First-principles data

Compound	Space group	Functional	Lowest optical phonon at the zone centre (negative if imaginary) [cm⁻¹]
Hg$_5$S$_3$Se$_2$	R$\bar{3}$m, No. 166	MACE-MPA-0 (machine-learned potential)	-127.1